DFT results

At the DFT (r2SCAN) level, the Ga$_3$Rb (001) surface in #119 (remark: may be polar) shows a surface formation energy of 0.68 J m⁻².
According to DFT (r2SCAN), Ti$_3$H$_2$ in #71 has a calculated density of 4.23 g cm⁻³, an energy relative to competing phases of 56 meV per atom, an atomisation energy per atom of 4.02 eV per atom and an electronic density of states at the Fermi level N(E$_F$) of 0.77 per eV per atom.